Simulation summary

Calculations on Sc on Zr's site next to a vacancy of O in monoclinic ZrO2 [P21/c] (charge 0, spin 1/2, on the O site with 3 Zr at a mean 2.09 Å, about C1 symmetry, nucleus: Sc with 6 O at 2.06 to 2.22 Å, part of the defect, 4.16 Å from the atom with the most spin) with DFT-HSE06 (remark: transition-metal guests' couplings missed their lab check) yield a scandium-45 isotropic hyperfine constant of 33.6 MHz and an anisotropic hyperfine constant b of ⁴⁵Sc (A∥ = a + 2b) of 6.74 MHz.
With DFT-HSE06, we obtain for Sc substituting for Hf neighboring Sc substituting for Hf in m-hafnium oxide (charge -1, spin 1/2, about C1 symmetry, nucleus: Sc with 7 O at 2.06 to 2.26 Å, part of the defect, 2.14 Å from the atom with the most spin) (remark: transition-metal guests' couplings missed their lab check; this charge is never the stable one) a scandium-45 isotropic hyperfine constant of -14.1 MHz and an anisotropic hyperfine constant b of ⁴⁵Sc (A∥ = a + 2b) of 0.40 MHz.
Calculations on Sc on Hf's site next to Ta on Hf's site in HfZrO4 [Pc] (polar orthorhombic phase, Hf and Zr in alternate (001) planes, charge -1, spin 1/2, about C1 symmetry, nucleus: Sc with 7 O at 2.07 to 2.39 Å, part of the defect, 3.52 Å from the atom with the most spin) with PBEsol on HSE06 geometries (remark: transition-metal guests' couplings missed their lab check) yield a scandium-45 isotropic hyperfine constant of -0.89 MHz and an anisotropic hyperfine constant b of ⁴⁵Sc (A∥ = a + 2b) of 0.17 MHz.
Calculations on Sc on Ga's site next to a vacancy of Ga in wurtzite GaN [P63mc] (charge -1, spin 1, about Cs symmetry, nucleus: Sc with 4 N at 1.97 to 2.16 Å, part of the defect, 4.56 Å from the atom with the most spin) with DD-PBE0 on HSE06 geometries (remark: transition-metal guests' couplings missed their lab check) yield a scandium-45 isotropic hyperfine constant of -0.63 MHz and an anisotropic hyperfine constant b of ⁴⁵Sc (A∥ = a + 2b) of 0.81 MHz.
With DFT-HSE06, we obtain for F substituting for C neighboring Sc substituting for Si in 4H-silicon carbide (4H polytype, charge -1, spin 1/2, on the hexagonal site of Si and the quasi-cubic site of C, about Cs symmetry, nucleus: Sc with 1 F at 2.02 Å and 3 C at 2.13 to 2.17 Å, part of the defect and with the most spin) (remark: transition-metal guests' couplings missed their lab check) a scandium-45 isotropic hyperfine constant of 18.5 MHz and an anisotropic hyperfine constant b of ⁴⁵Sc (A∥ = a + 2b) of 24.2 MHz.
With r2SCAN on HSE06 geometries, we obtain for S substituting for N neighboring Sc substituting for Al in w-aluminum nitride (charge 0, spin 1/2, about Cs symmetry, nucleus: Sc with 4 N at 2.05 to 2.46 Å and 1 S at 2.39 Å, part of the defect and with the most spin) (remark: transition-metal guests' couplings missed their lab check; the orbital term is left out, and may be large) a scandium-45 isotropic hyperfine constant of -35.6 MHz and an anisotropic hyperfine constant b of ⁴⁵Sc (A∥ = a + 2b) of -22.7 MHz.
Calculations on Sc substituting for Mg neighboring a vacancy on the Mg sublattice in rocksalt magnesium oxide (charge +2, spin 3/2, about C2v symmetry, nucleus: Sc with 6 O at 2.05 to 2.17 Å, part of the defect, 3.57 Å from the atom with the most spin) with DD-PBE0 on HSE06 geometries (remark: transition-metal guests' couplings missed their lab check) yield a scandium-45 isotropic hyperfine constant of -0.14 MHz and an anisotropic hyperfine constant b of ⁴⁵Sc (A∥ = a + 2b) of 0.16 MHz.